formula; symmetry; system; method; remark; result
Ag2CdSiSe4; I-42m, #121; +1% uniaxial strain along [001], other dimensions held; DFT-r2SCAN; -; softest optical mode frequency at q = 0 (negative if unstable) 29.29 cm-1
Al3As2Sb; I-4m2; -; PET-OMat-S (machine-learned potential); -; "polycrystalline shear modulus in the Voigt-Reuss-Hill approximation 34.39 GPa; aggregate Young's modulus Y (VRH) 86.66 GPa; elastic constant C11 113.2 GPa; elastic constant C12 23.44 GPa; elastic constant C13 44.34 GPa; elastic constant C33 90.59 GPa"
MgPbHg2S4; I-42m; -; HISS; -; "elastic constant C13 49.71 GPa; elastic constant C33 60.28 GPa; elastic constant C44 5.73 GPa; Poisson's ratio (Voigt–Reuss–Hill average) 0.440; longitudinal wave speed c_L in a polycrystal 3.327 km/s; transverse wave speed c_T in a polycrystalline solid 1.093 km/s"
CaAl2Te4; I422, #97; -; DFT-r2SCAN; -; average electron effective mass 0.30 m₀
MgCdZn3O5; R3m, #160; -; MACE-MPA-0+D3(BJ) (machine-learned potential); without LO-TO splitting; maximum zone-center phonon frequency (no LO-TO splitting) 598 cm-1
Mn2GeSe4; I-42m, #121; -; DFT-PBEsol; -; softest optical mode frequency at q = 0 (negative if unstable) 47.03 cm-1
Al2CTe; P-4m2; -; DFT-PBEsol; -; elastic Debye temperature θ_D 378.4 K
YScIn2N4; P4mm, #99; -1% uniaxial strain along [001]; DFT-r2SCAN; -; "lattice parameter a 3.350 Å; c 9.186 Å; mass per unit volume 6.757 g/cc; average nearest-neighbor distance 2.250 Å; d_min(N–first shell) 2.214 Å; maximum first-shell bond length around nitrogen 2.442 Å"
CuIn2AsSe2; I-4m2, #119; +1.5% biaxial strain in the (001) plane; DFT-r2SCAN; without LO-TO splitting; maximum zone-center phonon frequency (no LO-TO splitting) 217 cm-1
MgSc2GeO6; R3, #146; -; SevenNet-0 (machine-learned potential); -; ΔE_f -2.8 eV/atom
Hf4ZnInN2; P-6m2, #187; -; DFT-r2SCAN; -; electron-phonon resistivity at 300 K 49 uOhm cm
Y2ScInN4; R3m, #160; -; DFT-r2SCAN; -; calculated E_g^dir 1.889 eV
In2Ga3P2As3; Imm2, #44; -; DFT-HSE06; -; calculated band gap E_g 1.1 eV
ordered Hf0.5Ti0.5Nb4; Cmmm, #65; +4.5% biaxial strain in the (010) plane, other dimensions held; DFT-r2SCAN; without LO-TO splitting; maximum zone-center phonon frequency (no LO-TO splitting) 199 cm-1
Hf2ZrLiN; P4/mmm, #123; -; r2SCAN-L; -; average volume per atom 17 Å³/atom
ZnNS3; C2/m, #12; -; r2SCAN+D3(BJ); -; "mass per unit volume 3.437 g/cc; average nearest-neighbor distance 1.862 Å; lattice parameter a 5.602 Å; unit-cell parameter b 9.694 Å; c 6.568 Å; conventional unit cell angle β 108.0 deg"
ZrTa2SiC2; P63mc; -; DFT-PBEsol; -; "elastic constant C33 348.2 GPa; elastic constant C44 184.1 GPa; Poisson's ratio (Voigt–Reuss–Hill average) 0.265; longitudinal wave speed c_L in a polycrystal 6.157 km/s; transverse wave speed c_T in a polycrystalline solid 3.483 km/s; elastic Debye temperature θ_D 486.8 K"
In2SnI4; C2/m; at 2 GPa; r2SCANh+SOC; -; calculated band gap E_g 0.9 eV
CuTiSn; P63mc, #186; -; PET-OMat-S (machine-learned potential); -; ΔE_f -0.2 eV/atom
Co2AlGe2; P-3m1, #164; -2% biaxial strain in the (0001) plane; DFT-r2SCAN; -; "lattice parameter a 3.942 Å; c 4.779 Å; mass per unit volume 7.490 g/cc; average nearest-neighbor distance 2.381 Å; d_min(Ge–first shell) 2.376 Å; maximum first-shell bond length around germanium 2.805 Å"
Ti4C3N; Cmmm, #65; -; DFT-r2SCAN; doubtful: two programs disagree under PBEsol; ΔE_f -1.3 eV/atom
LaCuTe; P-6m2, #187; on the lattice of LaPdTe; HSE12; -; mean density of states in a window of roughly ±0.2 eV centred on E_F 0.107 states/eV per atom
In3GaP3As; Amm2; +2% biaxial strain in the (001) plane; DD-r2SCANH; -; calculated E_g^dir 1.105 eV
CdHgZnS3; Imm2, #44; -; DFT (LDA); -; average volume per atom 22 Å³/atom